First-principles data

AlB2 [P6/mmm]; r2SCAN, quasi-harmonic to first order; r2SCAN a-axis CTE at 300 K 6.2 ×10⁻⁶ K⁻¹; linear thermal expansion coefficient along the b axis at 300 K (r2SCAN) 6.2 ×10⁻⁶ K⁻¹; axial thermal expansivity (1/c)(dc/dT) at 300 K from the r2SCAN meta-GGA 18.6 ×10⁻⁶ K⁻¹